Simulation summary

At the M06-SX level, Li₂PbGeSe₃S (Cm, monoclinic) shows a computed band gap of 2.77 eV. At the HSE06 hybrid DFT level, AgMg₂GaSe₄ (I4̄2m, tetragonal) shows a computed band gap of 2.51 eV. At the B3PW91 level, Li2InGaO4 (I-4) (at 3 GPa) shows a computed band gap of 4.27 eV. At the HSE06 hybrid DFT level, NiAsTe (P3m1) shows a computed band gap of 0.00 eV.